First-principles data

* TaBe (Cmcm): r²SCAN resistivity–mean free path product along the worst axis 11.6 ×10⁻¹⁶ Ω m²